Calculated properties

formula & theory & frequency of the lowest Γ-point optical mode (negative values denote imaginary frequencies) [cm^-1] \\
\hline
L12 TiNi3 & GGA-PBEsol & 206.2 \\